Simulation summary

MgCd₂ZnSO₃ [#6], -0.8% [010] uniaxial strain | r²SCAN+rVV10 | energy relative to the unstrained cell 0.258 meV/atom | uniaxial stress, positive in tension -0.666 GPa
Zn6TiO8 [Fm-3m], +1.5% uniaxial strain along [111] | PBEsol | energy relative to the unstrained cell 1.275 meV/atom | uniaxial stress, positive in tension 2.645 GPa
K₂Li₄LaAcAs₄ [#12], (001) plane strained biaxially by -0.5% | r2SCAN | energy relative to the unstrained cell 0.288 meV/atom | mean in-plane stress, positive in tension -0.365 GPa
CsBrF6 [R-3m], +1.5% biaxial strain in the (11-20) plane | LDA | energy relative to the unstrained cell 0.927 meV/atom | mean in-plane stress, positive in tension 0.591 GPa
Ge₇Si [#8], sheared by +6.75% between the [100] and [010] axes | Tersoff (force field) | energy relative to the unstrained cell 15.44 meV/atom | shear stress 3.225 GPa
SnSi3 [Cmcm], -0.75% biaxial strain in the (100) plane | r2SCAN (remark: doubtful) | energy relative to the unstrained cell 1.254 meV/atom
InGaBP3 [P63mc], -3% biaxial strain in the (0001) plane, other dimensions held | r2SCAN | energy relative to the unstrained cell 22.77 meV/atom | mean in-plane stress, positive in tension -6.810 GPa
BaO2 [Cmcm], -3.6% uniaxial strain along [010] | PBEsol | energy relative to the unstrained cell 0.332 meV/atom | uniaxial stress, positive in tension -0.135 GPa
KNaBa₂Br₆ [#146], (0001) plane strained biaxially by +1.5% | optPBE-vdW | energy relative to the unstrained cell 1.097 meV/atom | mean in-plane stress, positive in tension 0.306 GPa
GaBr₂I [#194], (112̄0)-plane biaxial strain: -1.5%, cell clamped out of plane | r2SCAN | energy relative to the unstrained cell 2.627 meV/atom | mean in-plane stress, positive in tension -0.711 GPa
GeCu₂O₄ [#70], (110) plane strained biaxially by +1% | CHGNet 0.3.0 (machine-learned potential) | energy relative to the unstrained cell 0.515 meV/atom | mean in-plane stress, positive in tension 0.653 GPa
CsRbPb₂STe₂ [#8], sheared by +5.4% between the [001] and [010] axes | PET-MAD-S 1.6 (machine-learned potential) | energy relative to the unstrained cell 2.610 meV/atom | shear stress 0.355 GPa
As₄S₃O [#1], (001) plane strained biaxially by -1.5% | rVV10 | energy relative to the unstrained cell 2.643 meV/atom | mean in-plane stress, positive in tension -1.265 GPa
TiPd₇ [#139], (100) plane strained biaxially by +2.4% | GFN1-xTB (tight binding) | energy relative to the unstrained cell 6.984 meV/atom | mean in-plane stress, positive in tension 2.893 GPa
Zr₂NbCo₂ [#71], (001) plane strained biaxially by +1.2% | MACE-MPA-0 (machine-learned potential) | energy relative to the unstrained cell 3.774 meV/atom | mean in-plane stress, positive in tension 2.882 GPa
AgGa₃As₂Se₂ [#115], (110) plane strained biaxially by -1.2% | r2SCAN | energy relative to the unstrained cell 1.901 meV/atom | mean in-plane stress, positive in tension -1.084 GPa
Mg₅ZnO₆ [#164], (0001) plane strained biaxially by +2.25% | rigid-ion Morse (force field) | energy relative to the unstrained cell 9.923 meV/atom | mean in-plane stress, positive in tension 7.205 GPa
Al2S3 [C2/m], -3% biaxial strain in the (001) plane | vdW-DF | energy relative to the unstrained cell 16.31 meV/atom | mean in-plane stress, positive in tension -3.826 GPa
Rb2ZrCl6 [R-3], +3.6% biaxial strain in the (11-20) plane | vdW-DF-cx (remark: doubtful) | energy relative to the unstrained cell 7.822 meV/atom | mean in-plane stress, positive in tension 1.173 GPa
Sc₂S₃ [#167], (112̄0)-plane biaxial strain: +1.6%, cell clamped out of plane | PBEsol | energy relative to the unstrained cell 6.197 meV/atom | mean in-plane stress, positive in tension 2.923 GPa
Sr2Sc3InO8 [Cm], +2.25% biaxial strain in the (100) plane, other dimensions held | SevenNet-0 (machine-learned potential) | energy relative to the unstrained cell 11.98 meV/atom | mean in-plane stress, positive in tension 6.197 GPa
MgGa₂HfO₆ [#146], +2.4% [112̄0] uniaxial strain | r2SCAN | energy relative to the unstrained cell 4.409 meV/atom | uniaxial stress, positive in tension 5.673 GPa
high-temperature tetragonal NbPO₅, (100)-plane biaxial strain: +1.6%, cell clamped out of plane | PBEsol | energy relative to the unstrained cell 4.788 meV/atom | mean in-plane stress, positive in tension 3.761 GPa
BeO [#136], (110) plane strained biaxially by +3% | Tersoff (force field) | energy relative to the unstrained cell 16.63 meV/atom | mean in-plane stress, positive in tension 10.39 GPa